Ta2N (P-3m1), free-standing 0.71 nm thick (10-10) film, 8 atomic layers, both faces Ta-terminated and cut 0.89 Å above the next Ta layer, 300 K, current along [1-210] by RPBE on rescaled r2SCAN geometries (remark: not checked against measurements; functionals differ widely on its moments) -> ballistic conductance per width 7.27 G₀/nm, ballistic conductance per cross-sectional area 0.786 ×10¹⁵ S/m², ratio to the bulk's ballistic conductance per area 1.16, ratio to the bulk's conductivity (at the same constant relaxation time) 0.598
tetragonal NbAs (I4₁md, No. 109), free-standing (001) slab, 2.95 nm thick,, 20 atomic planes, different top and bottom terminations (top: Nb), ordered array of 8.3 N adatoms per nm² on the upper surface, at 300 K, current flow in the better-conducting in-plane ⟨100⟩ direction by PBEsol on rescaled r2SCAN geometries (remark: not checked against measurements) -> ballistic conductance per width (Fermi level shifted by -0.2 eV) 13.2 G₀/nm, ballistic conductance per width (Fermi level shifted by -0.1 eV) 12.2 G₀/nm, ballistic conductance per width (Fermi level shifted by +0.1 eV) 6.21 G₀/nm, ballistic conductance per width (Fermi level shifted by +0.2 eV) 6.43 G₀/nm
cubic PtAl₂ (Fm3̄m, No. 225), free-standing (100) slab, 0.49 nm thick,, 3 atomic layers, Al-terminated on both sides, T = 300 K, transport along [011] by RPBE on rescaled r2SCAN geometries (remark: not checked against measurements) -> ballistic conductance per width 4.89 G₀/nm, ballistic conductance per cross-sectional area 0.760 ×10¹⁵ S/m², ratio to the bulk's ballistic conductance per area 0.878, ratio to the bulk's conductivity (at the same constant relaxation time) 0.824
hexagonal TaN (P6̄m2, No. 187), free-standing (0001) slab, 1.3 nm thick,, thickness 9 atomic layers, two Ta-terminated surfaces, plus an ordered top-side F adlayer, areal density 6.7 at./nm², T = 300 K, I ∥ [11̄00] by PBEsol on rescaled r2SCAN geometries (remark: not checked against measurements; a slightly lower magnetic state may exist) -> ballistic conductance per width 5.35 G₀/nm, ballistic conductance per cross-sectional area 0.321 ×10¹⁵ S/m², ratio to the bulk's ballistic conductance per area 6.92, ratio to the bulk's conductivity (at the same constant relaxation time) 6.22
cubic Rh (Fm3̄m, No. 225), free-standing (110) slab, 1.21 nm thick,, thickness: 9 atomic layers, top-side adsorbate: ordered F at 9.8 atoms/nm², temperature: 300 K, transport direction: [11̄0] by DFT (r2SCAN) (remark: not checked against measurements; magnetic here, unlike the bulk, perhaps spuriously; functionals differ widely on its moments) -> ballistic conductance per width 22.3 G₀/nm, ballistic conductance per cross-sectional area 1.43 ×10¹⁵ S/m², ratio to the bulk's ballistic conductance per area 0.617, ratio to the bulk's conductivity (at the same constant relaxation time) 0.446, share of the ballistic conductance in the majority spin channel 54 %, ratio to the clean film's ballistic conductance (along the same crystal direction) 0.856
cubic HfN (Fm3̄m, No. 225), free-standing (110) slab, 1.12 nm thick,, 7-monolayer film, J ∥ [11̄0], 300 K by RPBE on rescaled r2SCAN geometries (remark: not checked against measurements) -> ballistic conductance per width (Fermi level shifted by -0.2 eV) 11.6 G₀/nm, ballistic conductance per width (Fermi level shifted by -0.1 eV) 11.8 G₀/nm, ballistic conductance per width (Fermi level shifted by +0.1 eV) 11.8 G₀/nm, ballistic conductance per width (Fermi level shifted by +0.2 eV) 11.4 G₀/nm
tetragonal TaP (I4₁md, No. 109), free-standing (001) slab, 0.57 nm thick,, 4 atomic planes, different top and bottom terminations (top: Ta), ordered array of 9 Cl adatoms per nm² on the upper surface, at 300 K, current flow in the better-conducting in-plane ⟨100⟩ direction by PBEsol on rescaled r2SCAN geometries (remark: not checked against measurements) -> ballistic conductance per width (Fermi level shifted by -0.2 eV) 5.92 G₀/nm, ballistic conductance per width (Fermi level shifted by -0.1 eV) 5.54 G₀/nm, ballistic conductance per width (Fermi level shifted by +0.1 eV) 5.87 G₀/nm, ballistic conductance per width (Fermi level shifted by +0.2 eV) 4.95 G₀/nm
tetragonal NbP (I4₁md, No. 109), free-standing (112) slab, 1.09 nm thick,, asymmetric slab of 10 atomic layers, ordered H adlayer of 3.4 atoms/nm² on the Nb-terminated top surface, T = 300 K, transport along [111̄] by PBEsol + non-self-consistent spin-orbit coupling on rescaled r2SCAN geometries (remark: not checked against measurements; functionals differ widely on its moments) -> ballistic conductance per width 2.49 G₀/nm, ballistic conductance per cross-sectional area 0.178 ×10¹⁵ S/m², ratio to the bulk's ballistic conductance per area 5.04, ratio to the bulk's conductivity (at the same constant relaxation time) 3.07, ratio to the clean film's ballistic conductance (along the same crystal direction) 1.07
cubic Nb (Im3̄m, No. 229), free-standing (110) slab, 1.17 nm thick,, thickness: 5 atomic layers, top-side adsorbate: ordered N at 6.4 atoms/nm², temperature: 300 K, transport direction: [001] by RPBE on rescaled r2SCAN geometries (remark: not checked against measurements; functionals differ widely on its moments) -> ballistic conductance per width (Fermi level shifted by -0.2 eV) 20.0 G₀/nm, ballistic conductance per width (Fermi level shifted by -0.1 eV) 20.3 G₀/nm, ballistic conductance per width (Fermi level shifted by +0.1 eV) 18.8 G₀/nm, ballistic conductance per width (Fermi level shifted by +0.2 eV) 17.9 G₀/nm
orthorhombic NiSi (Pnma, No. 62), free-standing (100) slab, 1.28 nm thick,, 20 atomic layers, Si termination top and bottom, bulk-truncated d_12(Si–Ni) = 0.87 Å, ordered Cl adatoms (5.4 nm⁻²) on the top face only, 300 K, I ∥ [001] by PBEsol on rescaled r2SCAN geometries (remark: not checked against measurements) -> ballistic conductance per width (Fermi level shifted by -0.2 eV) 5.64 G₀/nm, ballistic conductance per width (Fermi level shifted by -0.1 eV) 5.27 G₀/nm, ballistic conductance per width (Fermi level shifted by +0.1 eV) 5.53 G₀/nm, ballistic conductance per width (Fermi level shifted by +0.2 eV) 6.45 G₀/nm
tetragonal Al₃Zr (I4/mmm, No. 139), free-standing (101) slab, 2 nm thick,, D023, 41 atomic planes, Al on top and bottom, termination cut 0.49 Å over the next Al layer, 300 K, j ∥ [010] by PBEsol on rescaled r2SCAN geometries (remark: not checked against measurements) -> ballistic conductance per width 9.35 G₀/nm, ballistic conductance per cross-sectional area 0.364 ×10¹⁵ S/m², ratio to the bulk's ballistic conductance per area 0.824, ratio to the bulk's conductivity (at the same constant relaxation time) 0.451
hexagonal Ti (P6₃/mmc, No. 194), free-standing (0001) slab, 0.7 nm thick,, 3-monolayer film, J ∥ [11̄00], 300 K by DFT (r2SCAN) (remark: not checked against measurements; magnetic here, unlike the bulk, perhaps spuriously; functionals differ widely on its moments) -> ballistic conductance per width (Fermi level shifted by -0.2 eV) 7.99 G₀/nm, ballistic conductance per width (Fermi level shifted by -0.1 eV) 8.25 G₀/nm, ballistic conductance per width (Fermi level shifted by +0.1 eV) 6.91 G₀/nm, ballistic conductance per width (Fermi level shifted by +0.2 eV) 6.65 G₀/nm